Simulation summary

CuAg2FrSe2 (space group C2/m, monoclinic)
functional: HSE06
cell parameter a: 9.890 Å
lattice parameter b: 6.065 Å
lattice parameter c: 7.054 Å
theoretical density: 5.184 g/cc
nearest-neighbor distance averaged over all atoms: 2.617 Å
conventional unit-cell parameter β: 91.13 °

In6WO12 (space group R-3)
functional: HSE06
cell parameter a: 9.517 Å
lattice parameter c: 8.950 Å
theoretical density: 7.556 g/cc
nearest-neighbor distance averaged over all atoms: 2.017 Å
smallest first-neighbour distance of indium: 2.072 Å
maximum distance from In to its first-shell neighbors: 2.292 Å
experiment: a = 9.48, c = 8.941 Å (rhombohedral, powder, X-ray diffraction)

ReMoW2Se8 (space group Imm2, orthorhombic), +1% equibiaxial strain in (010)
functional: r²SCAN+D3(BJ)
cell parameter a: 3.316 Å
lattice parameter b: 25.95 Å
lattice parameter c: 5.787 Å
theoretical density: 8.548 g/cc
nearest-neighbor distance averaged over all atoms: 2.520 Å
smallest first-neighbour distance of selenium: 2.483 Å

BaNiCl6 (space group R-3m), at 4 GPa
functional: r2SCAN
cell parameter a: 8.891 Å
lattice parameter c: 7.685 Å
theoretical density: 3.870 g/cc
nearest-neighbor distance averaged over all atoms: 2.324 Å
smallest first-neighbour distance of barium: 3.130 Å
maximum distance from Ba to its first-shell neighbors: 3.842 Å

MoBiN3 (space group Ama2, orthorhombic)
functional: HSE06
cell parameter a: 3.762 Å
lattice parameter b: 14.39 Å
lattice parameter c: 5.700 Å
theoretical density: 7.465 g/cc
nearest-neighbor distance averaged over all atoms: 1.932 Å
smallest first-neighbour distance of nitrogen: 1.771 Å

Ti2MgC (space group R3m, rhombohedral)
functional: r2SCAN
cell parameter a: 3.094 Å
lattice parameter c: 22.39 Å
theoretical density: 3.544 g/cc
nearest-neighbor distance averaged over all atoms: 2.354 Å

SnGeO2 (space group P4/nmm, tetragonal)
functional: r²SCAN+rVV10
cell parameter a: 3.682 Å
lattice parameter c: 9.100 Å
theoretical density: 6.012 g/cc
nearest-neighbor distance averaged over all atoms: 2.118 Å

Hf2Y4As5P (space group Cm, monoclinic), under uniaxial strain of -2.4% in the [010] direction
functional: r2SCAN
cell parameter a: 21.00 Å
lattice parameter b: 3.879 Å
lattice parameter c: 6.918 Å
theoretical density: 7.000 g/cc
nearest-neighbor distance averaged over all atoms: 2.764 Å
smallest first-neighbour distance of yttrium: 2.818 Å

Fe5Mn2Ti (space group I4/mmm, tetragonal), +3% equibiaxial strain in (001)
functional: r2SCAN
remark: doubtful
cell parameter a: 3.686 Å
lattice parameter c: 15.76 Å
theoretical density: 6.779 g/cc
nearest-neighbor distance averaged over all atoms: 2.606 Å
smallest first-neighbour distance of manganese: 2.607 Å
maximum distance from Mn to its first-shell neighbors: 2.682 Å

Co6BGa2 (space group P-62m), spins ferromagnetic
functional: PBEsol
cell parameter a: 6.404 Å
lattice parameter c: 2.676 Å
theoretical density: 8.803 g/cc
nearest-neighbor distance averaged over all atoms: 2.237 Å

Ga6InAs6Sb (space group R3m, rhombohedral), at 2 gigapascals
functional: r2SCAN
cell parameter a: 4.060 Å
lattice parameter c: 69.80 Å
theoretical density: 5.521 g/cc
nearest-neighbor distance averaged over all atoms: 2.454 Å
smallest first-neighbour distance of arsenic: 2.422 Å
maximum distance from As to its first-shell neighbors: 2.615 Å

Ti2TaBa3O9 (space group P-3m1, trigonal)
functional: r2SCAN
cell parameter a: 5.708 Å
lattice parameter c: 6.998 Å
theoretical density: 7.002 g/cc
nearest-neighbor distance averaged over all atoms: 2.170 Å